## TaNbN2 (space group P-6m2)
DFT-r2SCAN results
remark: without LO-TO splitting
highest-frequency Γ mode without LO–TO splitting: 668 cm⁻¹